Simulation summary

With PBEsol, we obtain for RhLaAs in I41md a N(E) within ~0.2 eV of E_F of 0.558 states/eV per atom.
Calculations on Ga3Pt2PdZr3Li3 in Imm2 with PET-OMat-S+D3(BJ) (machine-learned potential) yield a Voigt–Reuss–Hill shear modulus of 66.87 GPa, a polycrystalline Young's modulus (Hill) of 172.2 GPa, a highest Γ-point phonon frequency of the simulation cell of 415.9 cm⁻¹, an excess enthalpy over a mechanical mixture of F-43m LiZrPtGa and F-43m LiZrPdGa of -0.213 meV per atom, a polycrystalline Poisson's ratio ν (Hill average) of 0.288 and an isotropic aggregate V_P of 4.986 km/s.
Calculations on Li2RbP in R-3m with PET-MAD-S 1.6 (machine-learned potential) yield a volume of 23.7 Å³ per atom.
Calculations on w-boron nitride (+2.25% shear strain between [11-20] and [1-100]) with optB88-vdW yield a lowest zone-center optical phonon frequency (negative if imaginary) of 469.5 cm⁻¹.
Calculations on Ag2Au2SnPbO4 in C2 (-0.5% biaxial strain in the (001) plane) with PBEsol (remark: doubtful) yield a static dielectric constant κ of 16.2.
Calculations on KN3 (potassium azide) in R-3m with HSE06 yield a length of lattice vector a of 4.221 angstrom, a c lattice constant of 16.24 angstrom, a calculated density of 1.612 g/cm³ and a mean nearest-neighbour distance of 1.600 angstrom. Experimentally, KN3 (body-centred tetragonal, I4/mcm) has a density of 2.04 g/cm³.
Calculations on rock salt magnesium selenide in Fm-3m with LDA yield a mean electronic dielectric constant ε_∞ of 6.742, an orientationally averaged refractive index in the long-wavelength limit of 2.596 and a birefringence (n_e − n_o) of 0.000. Experiment gives it an electronic permittivity of 5.95 (rock-salt) and a refractive index of 2.44 (rock salt, at 589 nm).
Calculations on Al3AgAs2Te2 in P-4m2 (-0.8% biaxial strain in the (100) plane) with PBEsol yield an energy difference ΔE with respect to the unstrained lattice of 1.167 meV per atom and an average of the two in-plane principal stresses (tension taken as positive) of -0.894 GPa.